Computed values

Ga dangling bond (backed by two As and one O) with Si in place of the Ga near the interface of Al2O3 on cation-terminated In0.5Ga0.5As(001), 0.4 Å inside In0.5Ga0.5As from interface 1, the cation-terminated top In0.5Ga0.5As (001) surface capped by Al2O3 / HISS (remark: one site in one model; shallow levels aren't counted; the defect moves or rebonds away from this site) / stable charge with the Fermi level at the VBM of In0.5Ga0.5As: 2 e / stable charge with the Fermi level at the CBM of In0.5Ga0.5As: 0.00 e